DFT results

tetragonal PbTiO3 in P4mm, Hf on Pb's site by HSE06 (remark: spin-orbit coupling matters here, and is left out; less sure for a partly filled d or f shell; the host's gap is unsure) -> (2+/+) double donor level below the conduction band 0.45 eV